Simulation summary

When Sc₃RuC₄ [Immm, orthorhombic] is calculated with r2SCAN, the total magnetic moment per atom is 0.0 Bohr magnetons per atom.